DFT results

- ordered Ga0.25Al0.75Sb [Pm, No. 6], v(Al)× (site 1 of 3), 32-atom cell, from the pure elements: r2SCAN defect formation energy 2.98 eV
- Zn3Cu3Pt2 [Pmmm, No. 47], Cu(Pt)×, 32-atom cell, from the pure elements: PBEsol defect formation energy 1.19 eV
- Fe4Ni3 [P-1], neutral Ni vacancy (site 2 of 3), 28-atom cell, Fe-rich: HSE06 (remark: doubtful: it includes the strain energy of another functional's geometry) defect formation energy 1.43 eV
- Sn3Co2La9 [P-3m1, No. 164], v(La)× (14-fold site), 28-atom cell, from the pure elements: r²SCAN+rVV10 defect formation energy 2.15 eV
- PdIrCs2O6 [P-3m1, No. 164], Pd(i)×, 30-atom cell, from the pure elements: PET-OMat-S (machine-learned potential) (remark: not the ground state) defect formation energy 0.62 eV
- ZnY6Te3S2 [C2/m, No. 12], Te(Y)× (site 2 of 2), 36-atom cell, from the pure elements: PBEsol defect formation energy 2.00 eV
- Al5CuNi3Co [P4mm, No. 99], v(Ni)× (site 2 of 3), 40-atom cell, from the pure elements: SevenNet-0 (machine-learned potential) defect formation energy 1.10 eV
- ordered PdIn0.75Al0.25 [P4/mmm, No. 123], Pd(In)× (next to 1 Al, 5 In and 8 Pd), 32-atom cell, from the pure elements: PBEsol (remark: doubtful) defect formation energy 0.27 eV
- GaIn5As6 [P3m1, No. 156], v(In)× (site 1 of 5), 36-atom cell, from the pure elements: PET-OMAD-S (machine-learned potential) defect formation energy 3.08 eV
- NbWGe2Si2 [P4mm], neutral Si vacancy (next to 1 Ge, 1 Nb, 4 Si and 4 W), 24-atom cell, from the pure elements: MS-B86bl (remark: doubtful: it includes the strain energy of another functional's geometry) defect formation energy 3.17 eV
- V2CoGa [P4/mmm], neutral Co-on-Ga antisite, 32-atom cell, from the pure elements: MACE-MPA-0 (machine-learned potential) defect formation energy 0.48 eV
- AlZn3Sc4 [R-3m, No. 166], v(Sc)× (14-fold site), 32-atom cell, from the pure elements: r²SCAN+D3(BJ) defect formation energy 2.54 eV